Simulation summary

r2SCAN on HSE06 geometries gives interstitial fluorine adjacent to a chlorine atom occupying an oxygen lattice site (F(i)–Cl(O)) in baddeleyite (zirconium(IV) oxide) (charge -1, spin 1/2, on the O site with 3 Zr at a mean 2.09 Å, about C1 symmetry, nucleus: O with 4 Zr at 2.12 to 2.27 Å, 2.12 Å from the atom with the most spin) (remark: in a test radical the isotropic part was over 25% off the all-electron value) a ¹⁷O isotropic hyperfine coupling constant of -2.80 MHz and an anisotropic part b of the ¹⁷O hyperfine interaction (A∥ = a_iso + 2b) of -5.89 MHz.